## Ti₃SiC (Cmcm, orthorhombic)
optPBE-vdW results
E_form: -0.82 eV per atom

## SnVS₃Se (Ima2, orthorhombic)
PBEsol results
E_form: -0.57 eV per atom

## Fe2Rh5Cu (I4/mmm)
r2SCAN results
remark: doubtful: it includes the strain energy of another functional's geometry
E_form: -0.03 eV per atom

## WMo₃Se₈ (P6̄m2, hexagonal)
rMS-RPBEl results
remark: doubtful: it includes the strain energy of another functional's geometry
E_form: -0.54 eV per atom